Zn3P2O8 in C2/c, +1.6% uniaxial strain along [010] | DFT (PBE) | distance from Zn to its farthest first-shell neighbor 2.035 angstrom | average transverse strain -0.684 %
Co3ZnSi5 in P3m1, No. 156, (0001) biaxial strain, ε = +3.6% | DFT (PBE) (remark: doubtful) | distance from Zn to its farthest first-shell neighbor 2.777 angstrom
MgCdZn2Se4 in Pm, No. 6, (001) biaxial strain, ε = -0.8% | DFT (PBE) | distance from Zn to its farthest first-shell neighbor 2.537 angstrom | ε⊥ (normal to the (001) plane) 0.759 %
BaZnOSe in Pm, No. 6, (001) biaxial strain, ε = -1.5% | DFT (PBE) | distance from Zn to its farthest first-shell neighbor 2.046 angstrom | ε⊥ (normal to the (001) plane) 1.568 %
MgZnW2O8 in P2, No. 3, uniaxial strain ∥ [001]: -1.2% | DFT (PBEsol) | distance from Zn to its farthest first-shell neighbor 2.202 angstrom | average transverse strain 0.393 %
MgCdZn2O4 in Amm2, No. 38, uniaxial strain ∥ [100]: +2% | DFT (PBE) | distance from Zn to its farthest first-shell neighbor 2.075 angstrom | average transverse strain -0.858 %
Li2Zn2GaSb in Pm, No. 6, (001) biaxial strain, ε = -2.4% | DFT (PBE) | distance from Zn to its farthest first-shell neighbor 3.032 angstrom | ε⊥ (normal to the (001) plane) 0.681 %
ordered Mg0.25Zn0.75O in Cm, No. 8, (100) biaxial strain, ε = -2.4% | DFT (PBEsol) | distance from Zn to its farthest first-shell neighbor 1.970 angstrom | ε⊥ (normal to the (100) plane) 2.403 %
Ni5AuZn6 in Pmmm, No. 47, uniaxial strain ∥ [100]: -1% | DFT (PBEsol) | distance from Zn to its farthest first-shell neighbor 2.897 angstrom | average transverse strain 0.427 %
ordered Hg0.5Zn0.5O in Cmmm, No. 65, uniaxial strain ∥ [100]: +3.6% | DFT (PBE) | distance from Zn to its farthest first-shell neighbor 2.022 angstrom | average transverse strain -1.056 %
ZnSnPAs in I212121, No. 24 | DFT (PBE) | distance from Zn to its farthest first-shell neighbor 2.494 angstrom
ordered Mg0.5Zn0.5O in Cm, No. 8, under an applied pressure of 3 GPa | DFT (PBEsol) | distance from Zn to its farthest first-shell neighbor 1.979 angstrom | change in cell volume -2.174 %
GdPt2AgZn2 in Imm2, No. 44 | DFT (PBE) | distance from Zn to its farthest first-shell neighbor 3.245 angstrom
Zn3O2S in Imm2, No. 44, under an applied pressure of 12 GPa | DFT (PBE) | distance from Zn to its farthest first-shell neighbor 1.972 angstrom | change in cell volume -9.046 %
orthorhombic ZnGeN2 in Pna21, No. 33, (001) biaxial strain, ε = -2% | DFT (PBE) | distance from Zn to its farthest first-shell neighbor 2.054 angstrom | ε⊥ (normal to the (001) plane) 0.937 %
Be3ZnO4 in Amm2, +0.75% uniaxial strain along [010] | DFT (PBE) | distance from Zn to its farthest first-shell neighbor 1.969 angstrom | average transverse strain -0.160 %
CdZnSeTe in Pmm2, No. 25 | DFT (PBE) | distance from Zn to its farthest first-shell neighbor 2.663 angstrom
Mg3ZnO4 in Cmmm, +0.5% uniaxial strain along [100] | DFT (PBE) | distance from Zn to its farthest first-shell neighbor 2.169 angstrom | average transverse strain -0.114 %
MgCd3Zn3O7 in Cm, No. 8, uniaxial strain ∥ [001]: -0.8% | DFT (PBE) | distance from Zn to its farthest first-shell neighbor 2.027 angstrom | average transverse strain 0.252 %
Sc3Zn2InO8 in Cm, +0.5% biaxial strain in the (010) plane | DFT (PBE) | distance from Zn to its farthest first-shell neighbor 2.074 angstrom | ε⊥ (normal to the (010) plane) -0.473 %
MgNiZn in Imma, No. 74, uniaxial strain ∥ [100]: -2.25% | DFT (PBEsol) | distance from Zn to its farthest first-shell neighbor 2.444 angstrom | average transverse strain 0.589 %
SnZnO2 in Pm, No. 6, under an applied pressure of 16 GPa | r2SCAN+D3(BJ) | distance from Zn to its farthest first-shell neighbor 2.049 angstrom | change in cell volume -15.86 %
Mg2CdZnS4 in Pm, +2.25% biaxial strain in the (010) plane | DFT (PBEsol) | distance from Zn to its farthest first-shell neighbor 2.383 angstrom | ε⊥ (normal to the (010) plane) -1.950 %
ZnGeO2 in C2/m, No. 12, under an applied pressure of 4.5 GPa | rev-vdW-DF2 | distance from Zn to its farthest first-shell neighbor 2.223 angstrom | change in cell volume -5.014 %
Zn7S6Se in Imm2, No. 44, (001) biaxial strain, ε = -0.5% | r2SCAN meta-GGA | distance from Zn to its farthest first-shell neighbor 2.435 angstrom | ε⊥ (normal to the (001) plane) 0.580 %
MgCd2Zn3O6 in C222, No. 21, (010) biaxial strain, ε = +1% | DFT (PBE) | distance from Zn to its farthest first-shell neighbor 2.035 angstrom | ε⊥ (normal to the (010) plane) -1.564 %
CdZnO2 in Cm, +1% biaxial strain in the (001) plane | DFT (PBEsol) | distance from Zn to its farthest first-shell neighbor 2.011 angstrom | ε⊥ (normal to the (001) plane) -1.559 %
Cd4Zn4STe7 in Cm, No. 8, (100) biaxial strain, ε = +1% | DFT (PBE) | distance from Zn to its farthest first-shell neighbor 2.752 angstrom | ε⊥ (normal to the (100) plane) -1.027 %
FeZn3C4 in Immm, No. 71, under an applied pressure of 12 GPa | DFT (PBEsol) | distance from Zn to its farthest first-shell neighbor 2.792 angstrom | change in cell volume -6.247 %
Au7Zn in P2/m, No. 10, uniaxial strain ∥ [010]: +1.5% | DFT (PBEsol) | distance from Zn to its farthest first-shell neighbor 2.964 angstrom | average transverse strain -0.624 %
Pt10Zn3Sn3 in Amm2, +1.2% biaxial strain in the (100) plane | DFT (PBEsol) | distance from Zn to its farthest first-shell neighbor 3.071 angstrom | ε⊥ (normal to the (100) plane) -1.547 %
ordered Mg0.4Zn0.6O in Imm2, No. 44, (010) biaxial strain, ε = +2.4% | DFT (PBEsol) | distance from Zn to its farthest first-shell neighbor 2.005 angstrom | ε⊥ (normal to the (010) plane) -2.028 %